Calculated properties

| Compound | Space group | Case | Method | Remark | Substitution energy [eV] |
|---|---|---|---|---|---|
| YCuTe2 | P2/m | As substituting for Te (next to 2 Cu), 1 in 16 | SOGGA | - | 0.64 |
| Zr3FeSi3 | C2/m, no. 12 | Ni_Si (next to 3 Fe), 1 out of 18 | DFT-PBEsol | - | 2.06 |
| Sc5Ga2Te | Fmmm | Zn substituting for Ga, 1 in 8 | hybrid DFT (HSE06) | - | 0.72 |
| MnZnGa2 | P4/mmm, no. 123 | Re_Mn, 1 out of 8 | rev-vdW-DF2 | doubtful: it includes the strain energy of another functional's geometry | 1.07 |
| MgHg2Te3 | Cm, no. 8 | I_Te (next to 2 Hg and 2 Mg), 1 out of 18 | PET-MAD-S 1.6 (machine-learned potential) | - | -0.50 |
| Cr3Si-type Mo3Si | - | Cu_Mo, 1 out of 24 | hybrid DFT (HSE06) | - | 2.07 |
| Ti2Zn5Sn | Pbam, no. 55 | Zr_Ti, 1 out of 8 | DFT-PBEsol | - | -0.29 |
| BaCa4Mg | P4/mmm, no. 123 | Ag_Mg, 1 out of 4 | DFT-PBEsol | - | -0.26 |
| HMnOCl | Cmc21, no. 36 | Fe_Mn, 1 out of 8 | hybrid DFT (HSE06) | - | 0.91 |
| Ti3TaGa2C2 | P3m1, no. 156 | N_C (next to 6 Ti), 1 out of 8 | r2SCAN+SOC | - | -2.00 |
| SrCu2O3 | Cmmm | Zn substituting for Cu, 1 in 12 | DFT (r2SCAN) | - | -1.05 |
| zircon-type ScVO4 | I41/amd | Nb substituting for Sc, 1 in 6 | vdW-DF3-opt1 | - | 3.74 |
| AcAuAsH | P3m1 | Pb substituting for Au, 1 in 8 | r2SCAN+rVV10 | doubtful | 2.54 |
| Ag2HgSnSe4 | Pmn21, no. 31 | Au_Hg, 1 out of 4 | PET-OMAD-S (machine-learned potential) | - | 0.87 |
| Sr2Au4AgGa3 | C222, no. 21 | Sn_Ga (4-fold site), 1 out of 9 | DFT-PBEsol | - | -0.28 |
| Al7P2As5 | Imm2 | Sb substituting for As (site 3 of 3), 1 in 10 | LAK | doubtful: it includes the strain energy of another functional's geometry | 1.06 |
| Pt4GaSi | P4/mmm | Ge substituting for Ga, 1 in 4 | hybrid DFT (HSE06) | - | 0.54 |
| Pd5InSb | P4/mmm, no. 123 | Co_Pd (12-fold site), 1 out of 20 | AM05 | doubtful: it includes the strain energy of another functional's geometry | 1.65 |
| β-InSe | - | Mo_In, 1 out of 16 | r2SCAN+rVV10 | doubtful: it includes the strain energy of another functional's geometry | 2.83 |
| ScPtGaAl | Cmc21, no. 36 | Ge_Al, 1 out of 8 | PET-OMat-S (machine-learned potential) | - | 0.36 |
| Zr6CoIn2 | P-62m, no. 189 | Hf_Zr (13-fold site), 1 out of 18 | DFT (r2SCAN) | - | 0.18 |
| BaCu2O2 | I41/amd, no. 141 | Rh_Cu, 1 out of 12 | r2SCAN+D3(BJ) | - | 1.53 |
| Ba3MgO | Pm-3m, no. 221 | Li_Mg, 1 out of 8 | PET-OMAD-S (machine-learned potential) | - | 0.23 |
| Ca3InNSb2 | Immm | Te substituting for Sb, 1 in 10 | MACE-MPA-0 (machine-learned potential) | - | -1.56 |
| ordered TiW0.5Mo0.5Se4 | Imm2, no. 44 | Cl_Se (site 3 of 4), 1 out of 16 | optB88-vdW | doubtful: it includes the strain energy of another functional's geometry | -1.19 |
| TiNb3C2P2 | P3m1 | Bi substituting for P (next to 3 Nb and 3 Ti), 1 in 8 | hybrid DFT (HSE06) | - | 3.54 |
| Hf5RuZn4 | P4/mmm, no. 123 | Nb_Hf (site 1 of 3), 1 out of 20 | MACE-MPA-0 (machine-learned potential) | - | 0.53 |
| SrAuAg | Pnma, no. 62 | Ba_Sr, 1 out of 8 | r2SCAN+SOC | doubtful: it includes the strain energy of another functional's geometry | 0.11 |
| Zr2TiSe3Te3 | P3m1, no. 156 | P_Se (site 3 of 3), 1 out of 12 | r2SCAN+D3(BJ) | - | 1.82 |
| monoclinic Ga2Se3 | - | Hg_Ga (site 2 of 2), 1 out of 20 | r2SCAN+rVV10 | doubtful: it includes the strain energy of another functional's geometry | 1.90 |
| NbIr3 | Pm-3m | Zn substituting for Nb, 1 in 8 | OFR2 | doubtful | 2.20 |
| InGa5P4As2 | Cm, no. 8 | Cd_Ga (site 4 of 5), 1 out of 15 | DFT-PBEsol | - | 1.20 |